## amorphous SiO$_2$ with a methylated surface, used as a model of SiOCH, having 2.8 Si-CH$_3$ and 1.4 OH per square nanometer, bis(ethylcyclopentadienyl)manganese adsorbed, simulation cell cross-section 1.45 nm²
r²SCAN+rVV10 results
remark: includes a change of spin, on which the methods differ by about 1 eV; one patch of a glass that a learned potential made; the slab may have a lower form
shortest carbon–hydrogen distance, from the molecule to the surface: 2.19 Å
net molecular charge in the adsorbed state (Bader partitioning): 0.04 e

## hydroxylated rutile SnO$_2$(110) carrying 4.7 terminal OH per nm² and 4.7 bridging OH per nm², tricarbonyl(trimethylenemethane)ruthenium adsorbed, simulation cell cross-section 1.29 nm²
r²SCAN+rVV10 results
remark: sensitive to the slab's thickness
shortest carbon–hydrogen distance, from the molecule to the surface: 2.52 Å
net molecular charge in the adsorbed state (Bader partitioning): 0.00 e